Computed values

r2SCAN meta-GGA predicts that Sc2PTe (R-3m) has a shortest Sc–P bond length of 2.64 Å and a shortest Sc–Te bond length of 2.98 Å. r2SCAN meta-GGA predicts that Nb14RuPt (Cmmm) has a shortest Nb–Ru bond length of 2.74 Å, a NN Nb–Nb separation of 2.78 Å and a shortest Nb–Pt bond length of 2.79 Å. r2SCAN meta-GGA predicts that tetragonal CoNi5As (P4/mmm, tetragonal) has a shortest Ni–As bond length of 2.34 Å, a shortest Co–Ni bond length of 2.48 Å and a NN Ni–Ni separation of 2.48 Å. r2SCAN+U gives SrCoF4 (P21) a shortest Co–F bond length of 2.01 Å and a shortest Sr–F bond length of 2.45 Å. r2SCAN meta-GGA predicts that SrZrPt2 (P4/mmm) has a shortest Zr–Pt bond length of 2.82 Å and a shortest Sr–Pt bond length of 3.32 Å. r2SCAN meta-GGA gives monoclinic Pd2Pt3Au (C2/m, monoclinic) a shortest Pd–Pt bond length of 2.77 Å, a NN Pt–Pt separation of 2.77 Å and a shortest Pd–Au bond length of 2.78 Å. r2SCAN+rVV10 predicts that monoclinic La4Sb2AsP (P2/m, monoclinic) has a shortest La–P bond length of 3.07 Å, a shortest La–As bond length of 3.10 Å and a shortest La–Sb bond length of 3.22 Å. r2SCAN+rVV10 predicts that triclinic C5H6F6O2 (P1, triclinic) has a shortest H–O bond length of 0.98 Å, a shortest C–H bond length of 1.09 Å and a shortest C–F bond length of 1.35 Å. r2SCAN meta-GGA predicts that BaCaMg2 (P4/mmm) has a shortest Ca–Mg bond length of 3.44 Å and a shortest Ba–Mg bond length of 3.81 Å. r2SCAN meta-GGA gives Ba3LaInW2O12 (R3m) a shortest W–O bond length of 1.85 Å, a shortest In–O bond length of 2.13 Å, a shortest La–O bond length of 2.52 Å and a shortest Ba–O bond length of 2.77 Å. r2SCAN+rVV10 predicts that rhombohedral ordered CsI0.625Br0.375 (R-3m, rhombohedral) has a shortest Cs–Br bond length of 3.66 Å and a shortest Cs–I bond length of 3.76 Å. r2SCAN+U+rVV10 gives hexagonal KVBr3 (P63/mmc, hexagonal) a shortest V–Br bond length of 2.63 Å and a shortest K–Br bond length of 3.66 Å. r2SCAN meta-GGA gives cubic Sc2IrGa (Fm-3m, cubic) a shortest Sc–Ga bond length of 2.84 Å and a shortest Sc–Ir bond length of 2.84 Å. r2SCAN+rVV10 gives orthorhombic NaMn2GaSe4 (Pmn21, orthorhombic) a shortest Ga–Se bond length of 2.39 Å, a shortest Mn–Se bond length of 2.52 Å and a shortest Na–Se bond length of 2.79 Å. r2SCAN meta-GGA predicts that La2PtZn3 (Pmm2) has a NN Zn–Zn separation of 2.55 Å, a shortest Pt–Zn bond length of 2.63 Å, a shortest La–Pt bond length of 3.13 Å and a shortest La–Zn bond length of 3.17 Å. r2SCAN meta-GGA gives NaHg2F5 (Cmcm) a shortest Na–F bond length of 2.22 Å and a shortest Hg–F bond length of 2.25 Å. r2SCAN+rVV10 predicts that orthorhombic CaAu2GeSe4 (I222, orthorhombic) has a shortest Ge–Se bond length of 2.39 Å, a shortest Au–Se bond length of 2.44 Å and a shortest Ca–Se bond length of 2.92 Å. r2SCAN meta-GGA gives monoclinic MgHfZn11 (C2/m, monoclinic) a NN Zn–Zn separation of 2.51 Å, a shortest Mg–Zn bond length of 2.59 Å and a shortest Hf–Zn bond length of 3.03 Å. r2SCAN+rVV10 predicts that monoclinic Cs2RbTl3Br6 (C2/m, monoclinic) has a shortest Tl–Br bond length of 3.29 Å, a shortest Rb–Br bond length of 3.40 Å and a shortest Cs–Br bond length of 3.54 Å. r2SCAN+rVV10 predicts that rhombohedral Na2TlHgCl6 (R3, rhombohedral) has a shortest Hg–Cl bond length of 2.62 Å, a shortest Na–Cl bond length of 2.74 Å and a shortest Tl–Cl bond length of 2.75 Å. r2SCAN meta-GGA predicts that orthorhombic YNi3Ga2 (Cmmm, orthorhombic) has a NN Ni–Ni separation of 2.46 Å, a shortest Ni–Ga bond length of 2.48 Å and a shortest Y–Ni bond length of 2.85 Å. r2SCAN meta-GGA predicts that trigonal CaGaIO6 (P-31c, trigonal) has a shortest I–O bond length of 1.88 Å, a shortest Ga–O bond length of 1.98 Å and a shortest Ca–O bond length of 2.38 Å. r2SCAN+rVV10 predicts that TlAg2YBr6 (R3) has a shortest Y–Br bond length of 2.80 Å, a shortest Ag–Br bond length of 2.83 Å and a shortest Tl–Br bond length of 3.18 Å. r2SCAN meta-GGA predicts that tetragonal NbCrIr2 (P4/mmm, tetragonal) has a shortest Cr–Ir bond length of 2.73 Å and a shortest Nb–Ir bond length of 2.73 Å. r2SCAN+rVV10 predicts that monoclinic C12H14Br2CdN2 (P21/c, monoclinic) has a shortest H–C bond length of 1.08 Å, a shortest N–C bond length of 1.34 Å, a NN C–C separation of 1.38 Å, a shortest N–Cd bond length of 2.39 Å and a shortest H–Br bond length of 2.62 Å. r2SCAN+rVV10 predicts that monoclinic Sr3Au4Bi2 (C2/m, monoclinic) has a NN Au–Au separation of 2.69 Å, a shortest Au–Bi bond length of 2.80 Å and a shortest Sr–Au bond length of 3.38 Å. r2SCAN+rVV10 gives monoclinic Ba3Th2ZrAs6 (C2/m, monoclinic) a shortest Zr–As bond length of 2.84 Å, a shortest Th–As bond length of 2.98 Å and a shortest Ba–As bond length of 3.27 Å. r2SCAN meta-GGA predicts that tetragonal BaPd4SnP2 (P4/mmm, tetragonal) has a shortest Pd–P bond length of 2.36 Å, a shortest Pd–Sn bond length of 2.73 Å and a shortest Ba–P bond length of 3.46 Å. r2SCAN meta-GGA gives hexagonal Sm2Zn17 (P63/mmc, hexagonal) a NN Zn–Zn separation of 2.53 Å and a shortest Sm–Zn bond length of 3.06 Å. r2SCAN meta-GGA predicts that orthorhombic Ca2Pd4Sb3 (Cmce, orthorhombic) has a shortest Pd–Sb bond length of 2.69 Å and a shortest Ca–Pd bond length of 3.03 Å. r2SCAN+rVV10 predicts that rhombohedral K5CuAs2 (R-3m, rhombohedral) has a shortest Cu–As bond length of 2.30 Å, a shortest K–As bond length of 3.34 Å, a shortest K–Cu bond length of 3.35 Å and a NN K–K separation of 3.51 Å. r2SCAN+rVV10 predicts that rhombohedral La8Ir3AuTe4 (R-3m, rhombohedral) has a shortest La–Ir bond length of 2.92 Å, a shortest La–Au bond length of 3.05 Å and a shortest La–Te bond length of 3.23 Å.